Simulation summary

compound & space group & system & theory & remark & result \\
\hline
monoclinic Ge2S3Se & Pm & - & HSE06+D3(BJ) & doubtful: it includes the strain energy of another functional's geometry & formation energy from the elements -0.33 eV/atom \\
rhombohedral calcium rhenium fluoride CaReF6 & R-3m & - & AM05 & - & magnetic moment 0.38 μB/atom \\
trigonal hafnium titanium vanadium selenide Hf2TiV2Se10 & P-3m1 & - & LDA & - & volume 20.3 Å³/atom \\
CaRuFeP2 & I-4m2 & - & HSE06 & - & computed band-gap energy 0.00 eV \\
In4Al3P4As3 & R3m & at 1 GPa & HSE06 & - & computed band-gap energy 1.65 eV \\
CsRbI2O6 & Pm & on the lattice of CsKI2O6 & PBEsol & - & optical transition energy (median) 6.923 eV \\
orthorhombic intermetallic Ta5Ru & Cmmm & - & r²SCAN & - & density of electronic states g(E) within roughly 0.2 eV on either side of the Fermi level 0.741 states/eV per atom \\
PdCo2Sn4 & C2/m & +1.6% biaxial strain in the (100) plane & PBEsol & - & density of electronic states g(E) within roughly 0.2 eV on either side of the Fermi level 0.679 states/eV per atom; strain energy 5.774 meV atom⁻¹; average in-plane stress (tensile positive) 3.013 GPa \\
monoclinic W2Mo2SeTe7 & Cm & +1% (100) biaxial strain & HSE06 & - & computed band-gap energy 1.02 eV \\
cubic intermetallic VMnFe4 & F-43m & - & PBEsol & doubtful & bulk elastic modulus 175 GPa \\
hexagonal titanium platinum cobalt germanide TiPt2CoGe2 & P-6m2 & - & r²SCAN & doubtful & formation energy from the elements -0.20 eV/atom \\
triclinic AgAlP2SeS5 & P1 & - & HSE06+D3 & - & computed minimum direct energy gap 3.159 eV; hole effective mass (harmonic mean over directions) 0.920 mₑ \\
tetragonal intermetallic Cr8Al & I4/mmm & under uniaxial strain of -1% in the [001] direction & BEEF-vdW & - & density of electronic states g(E) within roughly 0.2 eV on either side of the Fermi level 0.719 states/eV per atom \\
Nb2As2P & Cm & on the lattice of Mo2As2P & AM05 & - & density of electronic states g(E) within roughly 0.2 eV on either side of the Fermi level 0.618 states/eV per atom \\
triclinic C2H6N10O2 & P-1 & -2% (001) biaxial strain & B1WC & - & computed band-gap energy 4.66 eV \\
monoclinic potassium gold chloride K5AuCl4 & C2/m & - & HSE06 & - & computed minimum direct energy gap 3.937 eV \\
trigonal intermetallic HfTiFe4 & P-3m1 & - & PBEsol & - & volume 12.8 Å³/atom \\
tetragonal intermetallic MnTaMoIr & P4/nmm & - & PBEsol & doubtful & magnetocrystalline anisotropy per atom (positive favours an easy axis over an easy plane) 0.236 meV atom⁻¹; uniaxial magnetocrystalline anisotropy constant Ku (positive for easy axis) 2.557 MJ/m³ \\
Sr2MgBi2 & Cmc21 & - & SevenNet-0 (machine-learned potential) & - & formation energy from the elements -0.77 eV/atom \\
tetragonal intermetallic Rh3Ni5 & I-4m2 & - & HSE06 & - & magnetic moment 1.01 μB/atom \\
trigonal VPtSSe3 & P3m1 & - & r2SCAN+SOC & - & magnetic moment 0.21 μB/atom \\
monoclinic strontium ruthenium iron oxide Sr2RuFeO6 & C2/m & under uniaxial strain of +1% in the [100] direction & HSE06 & - & computed band-gap energy 1.49 eV \\
orthorhombic HgCd4S3Se2 & Imm2 & - & PET-MAD-S 1.6 (machine-learned potential) & - & volume 26.9 Å³/atom \\
trigonal Cs3RbK2BiAs & P3m1 & - & vdW-DF2 & - & volume 51.9 Å³/atom \\